When a freestanding ZrO₂ membrane with (100) faces and 6 cation layers, derived from the polar oIII polymorph (Pca2_1) (polar axis c, 1×2 cell, bare, doped with 1 Be for Zr and 1 O vacancy per 51 Å² cell, dopants in the outermost cation layer) is calculated with r²SCAN+rVV10 (remark: not checked against measurements), the Be solution energy with wurtzite BeO as the Be source and monoclinic ZrO₂ as the sink is 0.381 eV per Be and the change in E_vac(dopant side) − E_vac(far side) due to doping is 0.08 eV. We ran r²SCAN+rVV10 on a freestanding HfO₂ membrane with (100) faces and 6 cation layers, derived from the polar oIII polymorph (Pca2_1) (polar axis c, 1×2 cell, bare, doped with 1 Be for Hf and 1 O vacancy per 51 Å² cell, dopants in the second cation layer) (remark: not checked against measurements) and found that its Be solution energy with wurtzite BeO as the Be source and monoclinic HfO₂ as the sink is 1.608 eV per Be and its change in E_vac(dopant side) − E_vac(far side) due to doping is 0.18 eV. We ran PBEsol on r²SCAN+rVV10 geometries on an unsupported (0001) nanosheet of 7 cation layers taken from the wurtzite polymorph of ZnO (P6_3mc) (2×2 cell, with 2 × (OH⁻ added on the positive face and H⁺ added on the negative face), doped with 1 Be for Zn per 36 Å² cell, dopants in the outermost cation layer at the polarization's negative face) (remark: not checked against measurements) and found that its solution energy (taking up wurtzite BeO and giving off wurtzite ZnO) is 0.405 eV per Be. We ran r²SCAN+rVV10 on an unsupported (110) slab of rutile TiO₂ (space group P42/mnm) containing 6 cation layers (2×1 cell, bare, doped with 1 Be for Ti and 1 O vacancy per 38 Å² cell, dopants in the middle layers) (remark: not checked against measurements) and found that its solution energy (taking up wurtzite BeO and giving off rutile TiO2) is 2.088 eV per Be and its abs. change in face-to-face E_vac offset (doped vs. undoped) is 0.10 eV.